* CoGa₂ in Fddd: DFT-PBEsol lowest zone-centre optic mode frequency (negative when imaginary) 69.30 cm-1
* Cu₂NiO₃ in Pmmn: PBEsol+DMFT (remark: not the ground state) largest screened d-shell local moment in the paramagnetic phase 1.863 Bohr magnetons, maximum instantaneous local moment of a d shell 1.898 Bohr magnetons
* SnPbCd2Br4I4 in P-1: rev-vdW-DF2 electron effective mass 0.34 m_e
* InPt₉Sn₂ in P4/mmm, neutral Pt on the Sn site, relative to the pure elements, supercell of 24 atoms: rev-vdW-DF2 (remark: doubtful: it includes the strain energy of another functional's geometry) formation energy 1.44 eV
* AuLa₂Pt₄Sn₃ in P-4m2, neutral H interstitial, relative to the pure elements, supercell of 30 atoms: TM (remark: doubtful: it includes the strain energy of another functional's geometry) formation energy 0.01 eV
* ordered SrNiGe₀.₅Si₀.₅ in P4mm: DFT (r2SCAN) electronic density of states near the Fermi level (within about 0.4 eV) 0.689 states/eV per atom
* C₄NO₃Ti₈ in R-3m, Si-for-C substitution (site 1 of 2), 25% Si doping: PBEsol+DMFT largest screened d-shell local moment in the paramagnetic phase 0.112 Bohr magnetons, maximum instantaneous local moment of a d shell 1.529 Bohr magnetons
* Cd₃K₃Na₃PbS₁₂Sn₂ in C2: DFT (r2SCAN) electron effective mass 0.56 m_e